Computed values

the aqueous oxidation of the Si-Si bond of SiH(SiH3)F-SiH3 (a cluster model of silicon) by H2O2 with F⁻, 3 further explicit waters, etchant at 1 mol/L, its parts already together, multistep oxidation; B3LYP-D4/C-PCM (remark: this method missed its lab check); increase in Gibbs energy at 25 °C across the pair of points setting the barrier in ωB97M-V 32.5 kJ mol⁻¹
aqueous cleavage of the Si-O bond of Si(OSi(OH)3)2(OH)-OSi(OH)3 (a cluster model of SiO2) by water (helped by H3PO4), 3 additional explicit water molecules, 1 M etchant, associative mechanism; B3LYP-D4/C-PCM (remark: this method missed its lab check); increase in Gibbs energy at 25 °C across the pair of points setting the barrier in ωB97M-V 61.4 kJ mol⁻¹
aq. HO2⁻ oxidation of Ge(SiH3)(OH)F-SiH3 (Ge-Si bond, cluster model for SiGe), 3 more waters included explicitly, 1 mol dm⁻³ etchant, oxidation proceeds stepwise; B3LYP-D4/C-PCM (remark: this method missed its lab check; ωB97M-V's barriers for Ge and SiGe are far above those from measured etch rates); increase in Gibbs energy at 25 °C across the pair of points setting the barrier in ωB97M-V 43.2 kJ mol⁻¹
Zr-N cleavage by aqueous HF2⁻ etchant on surface-oxidized Zr nitride (surface cluster model ZrF3-NH2), 3 additional explicit water molecules, 1 M etchant, pathway in which the metal first binds the incoming group; B3LYP-D4/C-PCM (remark: this method missed its lab check; the metal has fewer neighbors than in many solids, so may react far more easily than its film; the metal may hold too few waters; ωB97M-V's barriers on metals are below measured ones); increase in Gibbs energy at 25 °C across the pair of points setting the barrier in ωB97M-V 46.9 kJ mol⁻¹
Si(OH)F2–CH3 + HF·H3O⁺ (aqueous Si–C cleavage, low-k OSG cluster model), 1 M pre-complexed etchant, +3 explicit H2O, associative route; B3LYP-D4/C-PCM (remark: this method missed its lab check); increase in Gibbs energy at 25 °C across the pair of points setting the barrier in ωB97M-V 163.7 kJ mol⁻¹
aqueous-phase Si–C scission by F⁻ in the SiF3-CH2CH2SiH3 cluster model of SiC or SiCO, 3 additional explicit water molecules, 1 M etchant, associative mechanism; B3LYP-D4/C-PCM (remark: this method missed its lab check); increase in Gibbs energy at 25 °C across the pair of points setting the barrier in ωB97M-V 136.4 kJ mol⁻¹
aqueous Si-O scission with F⁻ as the etching species (SiF3-OSiH3 cluster for SiO2), 2 additional explicit water molecules, 1 M etchant, associative mechanism; B3LYP-D4/C-PCM (remark: this method missed its lab check); increase in Gibbs energy at 25 °C across the pair of points setting the barrier in ωB97M-V 44.2 kJ mol⁻¹
Si nitride Si-N bond cleavage by H2PO4⁻ (Si(NHSiH3)(NH2)2-NH2 cluster, aqueous phase), 3 additional explicit water molecules, 1 M etchant, associative mechanism; B3LYP-D4/C-PCM (remark: this method missed its lab check; ωB97M-V's Si-N barriers are far below those from measured etch rates); increase in Gibbs energy at 25 °C across the pair of points setting the barrier in ωB97M-V 31.6 kJ mol⁻¹
aqueous reaction Zn(OH)(H2O)2-OSn(OH)3 + HF (Zn-O scission, cluster model of In, Ga, Zn or Sn oxide, e.g. IGZO, ITO), 3 additional explicit water molecules, 1 M etchant, pathway in which the metal first binds the incoming group; B3LYP-D4/C-PCM (remark: this method missed its lab check; the metal has fewer neighbors than in many solids, so may react far more easily than its film; the metal may hold too few waters; ωB97M-V's barriers on metals are below measured ones; forms with a further bridge, which can be much lower, were left out); increase in Gibbs energy at 25 °C across the pair of points setting the barrier in ωB97M-V 27.2 kJ mol⁻¹
aqueous-phase rupture of the Ge–O linkage in Ge(OH)3-OSiH3, a cluster mimicking the oxide on SiGe, by the OH⁻ anion, 4 additional explicit water molecules, 1 M etchant, associative mechanism; B3LYP-D4/C-PCM (remark: this method missed its lab check); increase in Gibbs energy at 25 °C across the pair of points setting the barrier in ωB97M-V 26.0 kJ mol⁻¹
the aqueous oxidation of the Si-C bond of Si(OH)F2-CH2SiH3 (a cluster model of SiC or SiCO) by H2O2 with F⁻, 3 further explicit waters, etchant at 1 mol/L, its parts already together, multistep oxidation; B3LYP-D4/C-PCM (remark: this method missed its lab check); increase in Gibbs energy at 25 °C across the pair of points setting the barrier in ωB97M-V 115.9 kJ mol⁻¹
Si–Si bond cleavage in the silicon cluster model SiH3-SiH3 by HF2⁻ in aqueous solution, with 1 more explicit water and 1 M etchant, adduct-forming associative path; B3LYP-D4/C-PCM (remark: this method missed its lab check; with so few waters the barrier may be far off); increase in Gibbs energy at 25 °C across the pair of points setting the barrier in ωB97M-V 109.4 kJ mol⁻¹